Calculated properties

r²SCAN gives the Au_Pd defect (next to 8 Pd and 4 Sc) in LaScPd6 [P4/mmm, tetragonal] (1-in-24 replacement) a unit-cell parameter a of 4.113 Å, a lattice constant c of 8.121 Å, a ⟨dNN⟩ (dopant site, 12-fold coordination) of 2.857 Å and a relative change in mean atomic volume of 0.360 %. r²SCAN predicts that the W_Mo defect in Nb2Mo2AlC3 [P63/mmc, hexagonal] (doped with 6.25% tungsten) has a unit-cell parameter a of 3.120 Å, a lattice constant c of 23.67 Å, a ⟨dNN⟩ (dopant site, 3-fold coordination) of 2.079 Å and a relative change in mean atomic volume of -0.009 %. r²SCAN predicts that Ti8AlC4 [C2/m, monoclinic] has a unit-cell parameter a of 14.97 Å, a b-axis lattice constant of 3.114 Å and a lattice constant c of 10.59 Å. r²SCAN predicts that NbCuTe2 [P21/m, monoclinic] has a unit-cell parameter a of 6.784 Å, a b-axis lattice constant of 3.855 Å, a lattice constant c of 7.313 Å, a ρ of 7.533 g cm⁻³, a ⟨dNN⟩ of 2.626 Å and a ∠(a, c) of the conventional cell of 108.4 deg.